DFT results

[HSE06] LiIrF6 (No. 148): total magnetic moment per atom = 0.25 μB per atom